{"compound": "Sr3BiP", "space_group": "Pnma", "system": "at 300 K", "method": "r2SCAN+rVV10", "lattice thermal conductivity [W/(m K)]": 0.84, "phonon thermal conductivity of the isotopically pure crystal [W/(m K)]": 0.85, "lattice thermal conductivity at a grain size of 100 nm [W/(m K)]": 0.70, "lattice component of thermal diffusivity [mm²/s]": 0.78, "isochoric heat capacity per unit volume [MJ/(m³ K)]": 1.08, "heat-capacity-weighted relative anharmonic linewidth (% of phonon frequency)": 2.5}
{"compound": "Y2MgTe4", "space_group": "C2/m", "system": "at 600 K", "method": "r2SCAN+rVV10", "lattice thermal conductivity [W/(m K)]": 1.2, "phonon thermal conductivity of the isotopically pure crystal [W/(m K)]": 1.2, "lattice thermal conductivity at a grain size of 100 nm [W/(m K)]": 0.97, "lattice component of thermal diffusivity [mm²/s]": 0.93, "isochoric heat capacity per unit volume [MJ/(m³ K)]": 1.28, "heat-capacity-weighted relative anharmonic linewidth (% of phonon frequency)": 5.3}
{"compound": "rubidium iron sulfide RbFe₂S₃", "space_group": "Cmcm, #63", "system": "T/K = 600", "method": "r²SCAN", "lattice thermal conductivity [W/(m K)]": 0.74, "phonon thermal conductivity of the isotopically pure crystal [W/(m K)]": 0.75, "lattice thermal conductivity at a grain size of 100 nm [W/(m K)]": 0.70, "lattice component of thermal diffusivity [mm²/s]": 0.44, "isochoric heat capacity per unit volume [MJ/(m³ K)]": 1.67, "heat-capacity-weighted relative anharmonic linewidth (% of phonon frequency)": 7.6}
{"compound": "CaY2Te2Se2", "space_group": "P2/m", "system": "at 300 K", "method": "r2SCAN+rVV10", "lattice thermal conductivity [W/(m K)]": 4.3, "phonon thermal conductivity of the isotopically pure crystal [W/(m K)]": 4.4, "lattice thermal conductivity at a grain size of 100 nm [W/(m K)]": 3.0, "lattice component of thermal diffusivity [mm²/s]": 3.3, "isochoric heat capacity per unit volume [MJ/(m³ K)]": 1.28, "heat-capacity-weighted relative anharmonic linewidth (% of phonon frequency)": 1.1}
{"compound": "MoAl₅ intermetallic", "space_group": "P6₃22, #182", "system": "T/K = 600", "method": "r²SCAN", "remark": "metallic, and in good metals electrons carry most of the heat; by r2SCAN, their part is 62 W/(m K) at 300 K; the lattice part leaves out scattering by electrons, so may be too high", "lattice thermal conductivity [W/(m K)]": 6.0, "phonon thermal conductivity of the isotopically pure crystal [W/(m K)]": 6.0, "lattice thermal conductivity at a grain size of 100 nm [W/(m K)]": 4.8, "lattice component of thermal diffusivity [mm²/s]": 2.3, "isochoric heat capacity per unit volume [MJ/(m³ K)]": 2.64, "heat-capacity-weighted relative anharmonic linewidth (% of phonon frequency)": 1.7}
{"compound": "copper scandium sulfide CuScS₂", "space_group": "P3m1, #156", "system": "T/K = 300", "method": "r²SCAN", "lattice thermal conductivity [W/(m K)]": 4.4, "phonon thermal conductivity of the isotopically pure crystal [W/(m K)]": 4.4, "lattice thermal conductivity at a grain size of 100 nm [W/(m K)]": 2.6, "lattice component of thermal diffusivity [mm²/s]": 2.1, "isochoric heat capacity per unit volume [MJ/(m³ K)]": 2.08, "heat-capacity-weighted relative anharmonic linewidth (% of phonon frequency)": 3.3}
{"compound": "strontium bismuth indium oxide Sr₂BiIn₃O₈", "space_group": "R3m, #160", "system": "T/K = 600", "method": "r²SCAN", "lattice thermal conductivity [W/(m K)]": 2.3, "phonon thermal conductivity of the isotopically pure crystal [W/(m K)]": 2.3, "lattice thermal conductivity at a grain size of 100 nm [W/(m K)]": 1.8, "lattice component of thermal diffusivity [mm²/s]": 0.93, "isochoric heat capacity per unit volume [MJ/(m³ K)]": 2.47, "heat-capacity-weighted relative anharmonic linewidth (% of phonon frequency)": 5.8}
{"compound": "GdCrO3", "space_group": "Pnma", "system": "at 300 K", "method": "r2SCAN+U", "lattice thermal conductivity along the a axis [W/(m K)]": 9.2, "b-axis lattice thermal conductivity [W/(m K)]": 9.6, "lattice thermal conductivity κl in the c direction [W/(m K)]": 9.6}
{"compound": "ordered ZnSe₀.₅S₀.₅", "space_group": "R3m, #160", "system": "T/K = 300", "method": "r²SCAN", "lattice thermal conductivity [W/(m K)]": 18, "phonon thermal conductivity of the isotopically pure crystal [W/(m K)]": 19, "lattice thermal conductivity at a grain size of 100 nm [W/(m K)]": 6.9, "lattice component of thermal diffusivity [mm²/s]": 9.7, "isochoric heat capacity per unit volume [MJ/(m³ K)]": 1.82, "heat-capacity-weighted relative anharmonic linewidth (% of phonon frequency)": 1.5}
{"compound": "magnesium zirconium nitride MgZrN₂", "space_group": "R-3m, #166", "system": "T/K = 600", "method": "r²SCAN", "lattice thermal conductivity along the a axis [W/(m K)]": 8.4, "b-axis lattice thermal conductivity [W/(m K)]": 8.4, "lattice thermal conductivity κl in the c direction [W/(m K)]": 5.0}
{"compound": "RuP3O9", "space_group": "P-1", "system": "at 300 K", "method": "r²SCAN", "lattice thermal conductivity [W/(m K)]": 5.9, "phonon thermal conductivity of the isotopically pure crystal [W/(m K)]": 5.9, "lattice thermal conductivity at a grain size of 100 nm [W/(m K)]": 4.0, "lattice component of thermal diffusivity [mm²/s]": 3.3, "isochoric heat capacity per unit volume [MJ/(m³ K)]": 1.81, "heat-capacity-weighted relative anharmonic linewidth (% of phonon frequency)": 1.3}
{"compound": "FeSbSe", "space_group": "P21/c", "system": "at 600 K", "method": "r²SCAN", "lattice thermal conductivity [W/(m K)]": 7.6, "phonon thermal conductivity of the isotopically pure crystal [W/(m K)]": 7.7, "lattice thermal conductivity at a grain size of 100 nm [W/(m K)]": 4.9, "lattice component of thermal diffusivity [mm²/s]": 3.4, "isochoric heat capacity per unit volume [MJ/(m³ K)]": 2.25, "heat-capacity-weighted relative anharmonic linewidth (% of phonon frequency)": 0.92}
{"compound": "orthorhombic yttrium orthoferrite", "system": "T/K = 600", "method": "r2SCAN+U", "lattice thermal conductivity along the a axis [W/(m K)]": 3.0, "b-axis lattice thermal conductivity [W/(m K)]": 3.0, "lattice thermal conductivity κl in the c direction [W/(m K)]": 3.1}
{"compound": "NbP2S8", "space_group": "P-4n2", "system": "at 300 K", "method": "r²SCAN", "lattice thermal conductivity [W/(m K)]": 1.8, "phonon thermal conductivity of the isotopically pure crystal [W/(m K)]": 1.8, "lattice thermal conductivity at a grain size of 100 nm [W/(m K)]": 1.2, "lattice component of thermal diffusivity [mm²/s]": 1.3, "isochoric heat capacity per unit volume [MJ/(m³ K)]": 1.36, "heat-capacity-weighted relative anharmonic linewidth (% of phonon frequency)": 1.2}
{"compound": "Y₂Se₂S", "space_group": "Cmcm, #63", "system": "T/K = 300", "method": "r²SCAN", "lattice thermal conductivity [W/(m K)]": 2.6, "phonon thermal conductivity of the isotopically pure crystal [W/(m K)]": 2.6, "lattice thermal conductivity at a grain size of 100 nm [W/(m K)]": 2.0, "lattice component of thermal diffusivity [mm²/s]": 1.6, "isochoric heat capacity per unit volume [MJ/(m³ K)]": 1.58, "heat-capacity-weighted relative anharmonic linewidth (% of phonon frequency)": 1.9}
{"compound": "barium erbium nickel oxide BaEr₂NiO₅", "space_group": "Immm, #71", "system": "T/K = 300", "method": "r2SCAN+U", "lattice thermal conductivity along the a axis [W/(m K)]": 4.0, "b-axis lattice thermal conductivity [W/(m K)]": 3.8, "lattice thermal conductivity κl in the c direction [W/(m K)]": 2.9}